With DD-PBE0 on HSE06 geometries, we obtain for a magnesium atom occupying an aluminum lattice site in α-Al₂O₃ (q = +1, S = 1, approximate C1 symmetry) a total spin population on the Al atoms of -0.04 electrons, a total spin population on the Mg atoms of 0.01 electrons and a total spin population on the O atoms of 2.04 electrons.